Simulation summary

- silver indium selenide (space group R-3m), (11-20) face, 5.9 Å thick film: r²SCAN work function 4.68 eV